Calculated properties

formula, space group, functional, unscreened plasma frequency [eV], rms Fermi velocity ⟨v_F²⟩^(1/2) [×10⁵ m/s], ρ_0λ product [×10⁻¹⁶ Ω m²], lowest plasma frequency ω_p [eV], maximum plasma energy ħω_p [eV], electrical resistivity times electron mean free path (ρ·λ) for transport along the best axis [×10⁻¹⁶ Ω m²]
ordered Ba0.75Sr0.25Sn3, "Pmm2, No. 25", DFT (r2SCAN), 4.87, 8.57, 20.0, 2.26, 7.75, 8.62